KNaNb2O6 (R3, rhombohedral) was studied in HSE06@PBE, where its calculated band gap equals 4.27 eV.
BaCa3Zr4O12 (P-42m, tetragonal) was studied in HSE03 (remark: doubtful: it includes the strain energy of another functional's geometry), where its enthalpy of mixing ΔH_mix from the I4/mcm end members BaZrO3 and CaZrO3 equals 15.20 meV atom⁻¹.
In3P2As (I-4m2) was studied in PBE, where its a-axis lattice constant equals 4.260 angstrom and its unit-cell edge length c equals 18.04 angstrom.
PdTa2S4TeSe (Cm, monoclinic) was studied in PBE+D3(BJ), where its cell volume per atom equals 20.3 Å³/atom.
A cobalt dopant on a nickel site (Co_Ni) in Fe2Ni (P-3m1, trigonal) (substituted fraction x = 1/9) was studied in MACE-MPA-0 (machine-learned potential), where its ΔE_sub equals -0.08 eV.
A thin (001)-oriented layer of CsI (~8 Å thick) was studied in PBE, where its EA equals 1.47 eV.
Within PBE+D3(BJ), TiAsCl (P3m1, trigonal) is found to have a lowest zone-center optical phonon frequency (negative if imaginary) of 141.2 cm-1.
Within r²SCAN, an indium dopant on a germanium site (In_Ge) (site 2 of 2) in Ge5SiN8 (I-4, tetragonal) (substituted fraction x = 1/10) is found to have a M_tot per cell of 1 μB.